First-principles data

When O in an interstitial position (O<sub>i</sub>) in fluorite calcium fluoride (using elemental reference phases for the atomic chemical potentials) is calculated with hybrid DFT (HSE06) (remark: a lower state may be missing; not checked against measurements), the formation energy in the +2 charge state with the Fermi level at the valence band maximum is 1.31 eV, the formation energy in the +1 charge state with the Fermi level at the valence band maximum is 1.94 eV and the formation energy in the 0 charge state with the Fermi level at the valence band maximum is 3.62 eV. When an Au atom occupying a Zr lattice site (Au<sub>Zr</sub>) in ferroelectric orthorhombic zirconia (best-case growth conditions for incorporation, μ_Au = 0 eV and μ_Zr = -8.99 eV with the elemental standard states as zero) is calculated with r2SCAN with HSE06 band edges (remark: not checked against measurements), the formation energy in the +1 charge state with the Fermi level at the valence band maximum is 2.15 eV, the formation energy in the 0 charge state with the Fermi level at the valence band maximum is 3.55 eV, the formation energy in the -1 charge state with the Fermi level at the valence band maximum is 5.13 eV, the formation energy in the -2 charge state with the Fermi level at the valence band maximum is 8.12 eV, the formation energy in the -3 charge state with the Fermi level at the valence band maximum is 11.48 eV and the midgap formation energy is 2.39 eV. When interstitial W in zinc-blende AlAs (space group F-43m) (in the growth that favours it most, with chemical potentials relative to the elements of 0 eV for W) is calculated with r2SCAN with HSE06 band edges (remark: a lower state may be missing; the defect may not keep this charge in a larger cell; not checked against measurements), the formation energy in the -1 charge state with the Fermi level at the valence band maximum is 6.99 eV. We ran r2SCAN with HSE06 band edges on interstitial Na in Ta3N5 (space group Cmcm) (with chemical potentials relative to the elements of -0.72 eV for Na) (remark: a lower state may be missing; not checked against measurements) and found that its formation energy in the +1 charge state with the Fermi level at the valence band maximum is -1.91 eV and its midgap formation energy is -0.77 eV. We ran r2SCAN with HSE06 band edges on an Ir atom occupying a Ti lattice site (Ir<sub>Ti</sub>) in rutile (titanium dioxide) (best-case growth conditions for incorporation, μ_Ir = -0.66 eV and μ_Ti = -7.76 eV with the elemental standard states as zero) (remark: not checked against measurements) and found that its formation energy in the +3 charge state with the Fermi level at the valence band maximum is -2.52 eV, its formation energy in the +2 charge state with the Fermi level at the valence band maximum is -1.95 eV, its formation energy in the +1 charge state with the Fermi level at the valence band maximum is -0.92 eV, its formation energy in the 0 charge state with the Fermi level at the valence band maximum is 0.62 eV, its formation energy in the -1 charge state with the Fermi level at the valence band maximum is 2.45 eV and its midgap formation energy is 0.62 eV. We ran r2SCAN with HSE06 band edges on an Ag atom occupying a Cu lattice site (Ag<sub>Cu</sub>) in cubic Cu<sub>2</sub>O (cuprous oxide) (space group Pn-3m) (best-case growth conditions for incorporation, μ_Ag = 0 eV and μ_Cu = 0 eV with the elemental standard states as zero) (remark: not converged with the cell's size; not checked against measurements) and found that its formation energy in the 0 charge state with the Fermi level at the valence band maximum is 0.49 eV and its midgap formation energy is 0.49 eV. When a Gd atom occupying a Ga lattice site (Gd<sub>Ga</sub>) in rhombohedral ZnInGaO<sub>4</sub> (indium gallium zinc oxide) (space group R3m) (best-case growth conditions for incorporation, μ_Gd = -7.92 eV and μ_Ga = -3.76 eV with the elemental standard states as zero) is calculated with r2SCAN with HSE06 band edges (remark: the guest's 4f shell is frozen; not checked against measurements), the formation energy in the 0 charge state with the Fermi level at the valence band maximum is 1.50 eV and the midgap formation energy is 1.50 eV. When interstitial As in beta-Si3N4 (space group P63/m) (with the pure elements as reservoirs) is calculated with hybrid DFT (HSE06) (remark: a lower state may be missing; not checked against measurements), the formation energy in the -1 charge state with the Fermi level at the valence band maximum is 9.51 eV and the formation energy in the -3 charge state with the Fermi level at the valence band maximum is 18.22 eV.